DFT results

Ag at the Σ = 9 (114)[1-10] symmetric tilt grain boundary in bcc Mo (solute concentration per unit boundary area: 1.19 nm⁻²) was studied in RPBE (remark: the same calculation in r2SCAN missed its lab check), where its impurity segregation energy at its preferred segregation site, relative to its preferred site in bulk molybdenum (negative if bound) equals -1.33 eV.